DFT results

[GGA-PBEsol] (010) MnRh6Al5 surface (space group Cmmm), 6.3 Å film: density of states within about 0.2 eV of the Fermi energy = 0.624 states/eV per atom, maximum local spin moment = 3.279 μB
[PBEsol+DMFT] (100) FeRh2Ge surface (space group I4/mmm), 7.9 Å film: largest long-lived d-shell local moment in the paramagnetic state = 2.897 μB, largest equal-time local magnetic moment of any d shell = 3.012 μB
[EV93] TlSbTeO6 (space group P312): hole effective mass (harmonic mean over directions) = 0.833 m₀
[rigid-ion Morse (force field)] Ti2GeO6 (space group C222): θ_D from the mean sound velocity = 338.6 K